At the PBEsol level, AsCaO<sub>6</sub>Sb [P312, no. 149] shows a static k value of 10.0.

According to PBEsol, ordered FrNa<sub>0.5</sub>Li<sub>0.5</sub>Se [P-4m2, no. 115] has a static k value of 11.1.

According to PBEsol, BaAl2Ti2O8 [P-3] has a static k value of 8.0.

At the PBEsol level, LiLuPtGe [F-43m] (remark: doubtful) shows a static k value of 28.9.

According to N12, the Sr-Ti-Ir-Al compound SrTiIrAl [F-43m, no. 216] (remark: doubtful) has a static k value of 59.9.

According to PBEsol, GeSiO3 [P2/c] has a static k value of 10.0.

According to PBEsol, H8NC3Cl [P21/c] (+2.4% uniaxial strain along [010], other dimensions held) has a static k value of 4.2.

According to PBEsol, ordered Ba<sub>0.5</sub>Sr<sub>0.5</sub>O [P-6m2, no. 187] (-2% strain applied along the [11-20] axis) has a static k value of 18.3.

According to PBEsol, the silver scandium gallium sulfide Ag<sub>2</sub>ScGaS<sub>4</sub> [I-42m, no. 121] has a static k value of 10.0.

According to PBEsol, the lead iron hydride Pb<sub>2</sub>FeH<sub>6</sub> [Fm-3m, no. 225] (remark: doubtful) has a static k value of 103.5.

At the PBEsol level, the potassium tin arsenide K<sub>2</sub>SnAs<sub>2</sub> [Ibam, no. 72] (remark: doubtful) shows a static k value of 14.7.

According to r2SCAN+D3(BJ)-ATM, C<sub>12</sub>H<sub>30</sub>I<sub>4</sub>N<sub>2</sub> [C2/m, no. 12] has a static k value of 7.4.

At the PBEsol level, NaMgSb [P4/nmm] (remark: doubtful) shows a static k value of 17.4.

At the r2SCAN level, 4H-GeC [P63mc] (-1.5% uniaxial strain along [0001]) shows a static k value of 10.4.

At the r2SCAN level, the lutetium scandium oxide LuScO<sub>3</sub> [R3c, no. 161] shows a static k value of 16.8.

According to PBEsol, BGaN<sub>2</sub> [P-4m2, no. 115] has a static k value of 10.7.